Crystal & Theory & Slope of the stacking-fault energy [mJ/m² per at.%] & Stacking-fault energy of the pure metal [mJ/m²] & Volume added per dissolved atom [Å³] \\
\hline
Ni-doped Cu & DFT-r2SCAN & 2.34 & 51.1 & -1.34 \\
In-doped Cu & DFT-r2SCAN & -5.14 & 51.1 & 9.81 \\